Computed values

Compound  Space group  Case  Theory  Remark  Substitution energy [eV]
Zr2Pt9Sn  P4/mmm  Cu_Pt (site 2 of 4), 1 out of 18  HSE06  -  1.24
AgHg2GaTe4  I-42m  Sb substituting for Te, 1 in 16  r²SCAN+SOC  doubtful: it includes the strain energy of another functional's geometry  0.88
GaAl7P3As5  Pm  Zn_Al (site 6 of 7), 1 out of 14  PET-MAD-S 1.6 (machine-learned potential)  -  0.97
Cr3Si-type Nb3Al  -  W_Al, 1 out of 8  PET-OMAD-S (machine-learned potential)  -  0.59
HfPtNiZn  I-4m2  Zr_Hf, 1 out of 8  SevenNet-0 (machine-learned potential)  -  0.16
MnN  I4/mmm  B_N, 1 out of 16  BEEF-vdW  doubtful: it includes the strain energy of another functional's geometry  1.21
Ca2Al2O5  Fmmm  Zn_Al (4-fold site), 1 out of 8  PET-OMat-S (machine-learned potential)  -  4.63
InGaZnO4  R3m  Ge_Zn, 1 out of 4  MACE-MPA-0 (machine-learned potential)  -  1.56
CuCNS  P6_3mc  Bi_S, 1 out of 8  r²SCAN  -  2.35
Mo2PtC  P-3m1  B_C, 1 out of 9  SevenNet-l3i5 (machine-learned potential)  -  -0.21
Si2CN4  Pc  Mg_Si, 1 out of 8  LDA  doubtful: it includes the strain energy of another functional's geometry  4.64
ZrPdSi  Pnma  Zn_Pd, 1 out of 8  MS1  doubtful: it includes the strain energy of another functional's geometry  1.70
AgInS2  Pmn2_1  P_S (next to 1 Ag and 3 In), 1 out of 16  LDA  doubtful: it includes the strain energy of another functional's geometry  0.83
Pt7Cu  Fm-3m  Rh_Pt (next to 12 Pt), 1 out of 28  PET-MAD-S 1.6 (machine-learned potential)  -  -0.20
wurtzite ZnS  P63mc  Pt substituting for Zn, 1 in 18  PBEsol  -  3.16
τ-MnAl  -  Ge_Mn, 1 out of 16  MACE-MPA-0 (machine-learned potential)  doubtful: it relaxed to a cell whose proportions differ from the given one's by over 8%  1.13
Ta5Rh  P4/mmm  Mn_Ta (site 2 of 3), 1 out of 20  MACE-MPA-0 (machine-learned potential)  -  0.58
Ba2Cd  I4/mmm  Al substituting for Cd, 1 in 9  HSE06  -  0.37
SrPb2Te3  C2/m  In_Pb, 1 out of 10  r²SCAN+rVV10  -  0.68
phi-AgIn2  -  Fe_Ag, 1 out of 8  PET-OMat-S (machine-learned potential)  -  0.83
ScBi4SbTe9  Cm  Ge_Bi (site 3 of 4), 1 out of 12  LDA  doubtful: it includes the strain energy of another functional's geometry  0.56
SiO2  P-1  Pb substituting for Si (site 2 of 2), 1 in 12  HSE06  doubtful: it includes the strain energy of another functional's geometry  8.13
Ca4BiTe2I  I4/mmm  Ge_Bi, 1 out of 4  MACE-MPA-0 (machine-learned potential)  -  0.91
ZrS  I41md  W substituting for Zr, 1 in 18  HSE06  doubtful: it includes the strain energy of another functional's geometry  4.86
Zn2SiF8  C2/m  O_F (2-fold site), 1 out of 24  PBEsol  -  3.50
TiTaMoRu  F-43m  W substituting for Mo, 1 in 8  rMS-RPBEl  doubtful: it includes the strain energy of another functional's geometry  0.38
WO3  Pbcn  Mg substituting for W, 1 in 8  r²SCAN+rVV10  doubtful: it includes the strain energy of another functional's geometry  8.03
Ga4PSb3  R3m  Sn_Sb (site 2 of 3), 1 out of 12  BEEF-vdW  doubtful: it includes the strain energy of another functional's geometry  0.60
FeCo5  P-62m  Ru_Fe, 1 out of 6  PET-OMat-S (machine-learned potential)  -  0.41
ScRu4Sn3  I4/mmm  As_Sn (site 2 of 2), 1 out of 12  LDA  doubtful: it includes the strain energy of another functional's geometry  0.41
Sc5Al3N8  P-4  P_N (next to 2 Al and 2 Sc), 1 out of 16  r²SCAN  -  2.80
ZrSi2O6  C2/c  As substituting for O (site 3 of 3), 1 in 24  MACE-MPA-0+D3(BJ) (machine-learned potential)  -  6.45